Simulation summary

r2SCAN meta-GGA run on B2 TiCo in Pm-3m finished: mean density of states in a window of roughly ±0.4 eV centred on EF = 0.622 states/eV per atom, spin polarization ratio near the Fermi energy = 64.43 %, largest local magnetic moment (spin contribution) = 1.401 μ_B
DFT (PBEsol) run on fluorite-type PtAl2 in Fm-3m, neutral Pt-site vacancy, 48-atom supercell (remark: doubtful) finished: mean density of states in a window of roughly ±0.4 eV centred on EF = 0.376 states/eV per atom
DFT (PBE) run on TiNbN2 in Pmm2, Hf substitutional on Nb, on 1 of 8 sublattice sites finished: mean density of states in a window of roughly ±0.4 eV centred on EF = 0.589 states/eV per atom
DFT (PBE) run on Zr2CoNiSi4 in Pm, Hf substitutional on Zr (next to 2 Ni, 7 Si and 4 Zr), x_Hf = 25% finished: mean density of states in a window of roughly ±0.4 eV centred on EF = 0.397 states/eV per atom
DFT (PBEsol) run on SrGa2 in P6/mmm finished: mean density of states in a window of roughly ±0.4 eV centred on EF = 0.464 states/eV per atom
AM05 run on ordered Hf0.5Ti0.5W2 in F-43m, neutral Hf-on-W antisite defect, 24-atom supercell finished: mean density of states in a window of roughly ±0.4 eV centred on EF = 0.557 states/eV per atom
DFT-LDA run on MgYAg in P31m, Au substitutional on Ag (9-fold site), on 1 of 9 sublattice sites finished: mean density of states in a window of roughly ±0.4 eV centred on EF = 0.857 states/eV per atom
RPBE run on bcc Fe in Im-3m finished: mean density of states in a window of roughly ±0.4 eV centred on EF = 0.952 states/eV per atom, spin polarization ratio near the Fermi energy = 21.38 %, largest local magnetic moment (spin contribution) = 2.297 μ_B [experiment: ordered moment = 2.22 μB (bcc, for Fe, polarised neutron diffraction)]
DFT (PBE) run on Co3Ni2Si10 in P-1, Cu substitutional on Ni, on 1 of 4 sublattice sites finished: mean density of states in a window of roughly ±0.4 eV centred on EF = 0.184 states/eV per atom
DFT (PBEsol) run on HfTiVN3 in P-3m1, Zr substituting for Ti, 16.7% Zr finished: mean density of states in a window of roughly ±0.4 eV centred on EF = 0.513 states/eV per atom
LAK run on rock-salt ScAs in Fm-3m finished: mean density of states in a window of roughly ±0.4 eV centred on EF = 0.097 states/eV per atom
DFT (PBEsol) run on Y2AsBr3 in P4/mmm finished: mean density of states in a window of roughly ±0.4 eV centred on EF = 0.245 states/eV per atom
DFT (PBE) run on TaVC2 in R-3m, Mo substitutional on Ta, on 1 of 7 sublattice sites finished: mean density of states in a window of roughly ±0.4 eV centred on EF = 0.420 states/eV per atom
DFT-LDA run on RuPtNi2Si4 in Pm finished: mean density of states in a window of roughly ±0.4 eV centred on EF = 0.322 states/eV per atom
DFT (PBEsol) run on WNb3 in Pmmm, -0.8% in-plane biaxial strain, (100)-oriented (pseudocubic {110}) finished: mean density of states in a window of roughly ±0.4 eV centred on EF = 1.001 states/eV per atom
DFT (PBEsol) run on Ti3Ta3Ru4Cu2 in P-3m1, Sc substitutional on Ti (14-fold site), x_Sc = 8.33% finished: mean density of states in a window of roughly ±0.4 eV centred on EF = 0.594 states/eV per atom